Within r2SCAN+rVV10, the band of the Si-O stretch of O bonded to two Si (mixed with the O-Si stretch of SiH3 bonded to O; umbrella of SiH3 bonded to O; one mode per cell) at the reacting site before the step O-H* + O-SiH3* → (O)2SiH2* + H2 (earlier: SiH3(NiPr2) binds at O-H and loses NiPr2 as HNiPr2) on a-SiO2 (4.1 OH/nm²) (computational cell 1.5 nm² in area) (remark: one small patch, and a learned potential made the glass) is found to have an average bond length for the stretching mode of 1.627 Å, an axial component of the bond's Cartesian interatomic force constant of 24.4 eV/Å² and a portion of the band attributable to the stated motion of 31 %. dissociative ionization of gas-phase VI4 by electron impact to give VI3⁺ + I + 2e⁻ was studied in CCSD(T)//ωB97X-D3(BJ) (remark: not checked against measurements; some of this molecule's thresholds have a large triples correction; includes a large, rough spin-orbit shift), where its minimum energy thermochemically required for the reaction at 0 K equals 10.10 eV. A C atom (in C6H10; bonded to 3 H and C; one of 2 alike) of reacted 3-hexyne (turned into C6H10Cl (with Cl from the slab, on Si)) on silicon (100) surface in the 2×1 reconstruction with one chlorine atom bonded to each dimer atom (θ = 0.85 nm⁻²) was studied in r2SCAN on r2SCAN+rVV10 geometries (remark: other products may be lower), where its ground-state QTAIM charge of C equals 0.04 e, its C Bader charge (core-hole state, incl. hole charge) equals -1.10 e, its screening electrons gained by the adsorbate with the core hole (Bader count, which overstates charge transfer) equals 0.20 and its range of initial-state C 1s core-level shifts among like atoms (max − min) equals 0.16 eV. Within LAK ΔSCF on r2SCAN geometries, an In atom (with a share of the trapped electrons; neighbours O at 2.09, 2.13, 2.18 and 2.42 Å; nearest metal Zn at 2.67 Å; 1.81 Å from the defect) at an O vacancy (charge 0; the missing O was bonded to 2 In, 1 Ga and 1 Zn; nearest metals In at 1.8 Å, Zn at 1.9 Å, Ga at 2.2 Å, In at 2.7 Å and Zn at 3.2 Å) in amorphous InGaZnO4 (remark: not checked against measurements; a learned potential made the glass) is found to have an In 3d core-level binding energy shift relative to the In average in the defect-free film of -0.96 eV. the gas-phase dissociation SiH(OEt)⁻ → SiH⁻ + OEt was studied in ωB97M-V//ωB97X-D3(BJ) (remark: not checked against measurements; a structure keeps a stray imaginary mode), where its dissociation energy (T = 0 K) equals 3.78 eV. cobalt-doped Hf0.5Zr0.5O2, monoclinic P21/c polymorph, 3.12% cation-site substitution, 1.56% of O sites vacant as compensation (fully relaxed, single Zr16Hf15CoO63 SQS) was studied in LDA (remark: not checked against measurements), where its ΔE relative to the polar Pca2_1 phase equals -44.4 meV per formula unit. the gas-phase dissociative ionization e⁻ + SnH2(vinyl) → SnH(vinyl) + H⁺ + 2 e⁻ was studied in ωB97M-V//ωB97X-D3(BJ) (remark: not checked against measurements), where its minimum energy thermochemically required for the reaction at 0 K equals 15.38 eV. Within r2SCAN, a Zn atom (bonded to 4 O; 2.70 Å from the defect) at interstitial H (charge -1; as H on metal; nearest metals Zn at 1.7 Å, In at 1.8 Å, Zn at 2.7 Å, Zn at 2.8 Å and Zn at 2.8 Å) in a-In-Zn-O (cation ratio In:Zn = 1:1) (remark: such values missed their lab check; a learned potential made the glass; usually not the lowest form at this charge) is found to have a ⁶⁷Zn NMR quadrupolar coupling parameter C_Q of 23.8 MHz and an EFG tensor asymmetry of 0.74. Within HISS, a Sb–vacancy defect pair (Sb_{Ge}–Va_{Ge}) in diamond-cubic Ge (total magnetic moment 1 μB for q = -2 and 0 μB for q = -3) is found to have an offset ΔQ of the potential energy curve minima for charge states -2 and -3 of 2.61 amu^½ Å and a ΔR_max between charge states -2 and -3 of 0.12 Å. Within rev-vdW-DF2, an adlayer of hfac on Cu(111) (1.41 nm² cell, hfac: hexafluoroacetylacetonate) (remark: lies above a mixture of thinner and denser layers in rev-vdW-DF2) is found to have a Φ(θ = 1.4 nm⁻²) of 5.00 eV and a mean atoms-in-molecules (Bader) net charge per adsorbate at 1.4 per square nanometre of -0.82 e. Within scalar-relativistic ωB97M-V, the S + Mn system (two neutral atoms in free space) (lowest-energy state found, separate α and β spatial orbitals) (remark: unlike r2SCAN's) is found to have a net number of unpaired spins at a separation of 0.7 Å of 1, a net number of unpaired spins at a separation of 1.3 Å of 3 and a net number of unpaired spins at a separation of 1.4 Å of 3. Within rev-vdW-DF2, SiCl(CH3)2* → Si(CH3)2* + Cl* on Ir(111) (remark: this method missed its lab check) is found to have an Ea from the adsorbed reactant of 0.43 eV.